{"formula": "monoclinic Hf10PtSb5", "sg": "C2", "case": "neutral antimony vacancy (VSb) (next to 10 Hf), 32-atom cell, from the pure elements", "xc": "PBEsol", "defect formation energy [eV]": 4.05}
{"formula": "6H-BaFeO3", "case": "substitutional sulfur impurity at the oxygen site (SO) (site 2 of 2), 1 in 18", "xc": "PBEsol", "density of states within about 0.4 eV of the Fermi level [states/eV per atom]": 0.276, "spin polarisation near the Fermi level [%]": -59.99, "net spin moment of the cell [μB]": 20, "largest spin moment on one atom [μB]": 3.441}
{"formula": "YWN3", "sg": "Pm", "case": "S substituting for N (site 2 of 3), 1 in 21", "xc": "LDA", "theoretical widest gap near the Fermi level [eV]": 0.398, "theoretical gap between filled and empty levels [eV]": 0.000}
{"formula": "(010) C54 TiGe2 surface", "sg": "Fddd", "case": "10.7 Å film", "xc": "r2SCAN", "density of states within about 0.2 eV of the Fermi level [states/eV per atom]": 0.462}
{"formula": "(001) orthorhombic LaCuIn2 surface", "sg": "Cmcm", "case": "10.9 Å film", "xc": "PBEsol", "surface energy [J/m2]": 1.12}
{"formula": "CoCu4", "case": "(0001)-oriented slab, about 10 Å thick ({111} on the underlying cubic axes), with Ru for the outermost Cu", "xc": "PBEsol", "work function [eV]": 5.60}
{"formula": "InCr3VTe8", "sg": "R3m", "xc": "r2SCAN", "lattice constant a [Å]": 8.119, "lattice constant c [Å]": 19.63}
{"formula": "tetragonal Ti3MoC4", "sg": "I4/mmm", "xc": "PET-OMat-S (machine-learned potential)", "shear modulus (Hill average) [GPa]": 186.6, "Young's modulus (Hill average) [GPa]": 457.0, "elastic constant C11 [GPa]": 581.9, "elastic constant C12 [GPa]": 124.2, "elastic constant C13 [GPa]": 128.5, "elastic constant C33 [GPa]": 562.1}